Simulation summary

* orthorhombic Mn3Ga5 [Pmmm, orthorhombic]: GGA-PBEsol ΔHf -0.1 eV per atom
* orthorhombic Sn5Pb3Si2 [Imm2, orthorhombic], -4.5% biaxial strain in the (010) plane: r²SCAN largest Si–ligand distance in the first coordination shell 2.708 Å, strain along the (010) plane normal 4.428 %
* trigonal BAl2P2As [P3m1, trigonal]: r²SCAN length of lattice vector a 3.694 Å, unit cell dimension c 18.58 Å, ρ 3.050 g/cm³, nearest-neighbor distance averaged over all atoms 2.192 Å
* rhombohedral TiV2NiSi2 [R-3m, rhombohedral]: LDA density of states N(E) averaged over approximately EF ± 0.2 eV 1.139 states/eV per atom
* K2SBr3Cl3 [Fmm2]: mTASK median optical transition energy 4.572 eV
* tetragonal PbHgSe2 [P4/mmm, tetragonal], on the lattice of PbHgTe2: GGA-PBEsol density of states N(E) averaged over approximately EF ± 0.2 eV 0.509 states/eV per atom
* triclinic Al4NP2Sb [P1, triclinic]: PET-OMAD-S (machine-learned potential) mean atomic volume 20 Å3/atom
* triclinic CuMoSe4 [P-1, triclinic], P-1 order with 0% unlike pairs: HSE density of states N(E) averaged over approximately EF ± 0.4 eV 0.398 states/eV per atom
* Hf3VN [Pm-3m]: r²SCAN ρ 11.85 g/cm³, nearest-neighbor distance averaged over all atoms 2.373 Å, length of lattice vector a 4.382 Å, average distance from the V site to its 12 nearest neighbors 3.099 Å
* Pd2Si5GeP4 [P1], -4.5% uniaxial strain along [010]: GGA-PBEsol (remark: doubtful: the gap is so narrow that the bands may be crossed or inverted) theoretical band-gap energy 0.1 eV
* C38H52N2Te2 [P-1]: HISS theoretical lowest direct bandgap 2.404 eV
* orthorhombic MgB4 [Pnma, orthorhombic]: SCAN+rVV10 hole effective mass mh* harmonically averaged over directions 0.262 m_0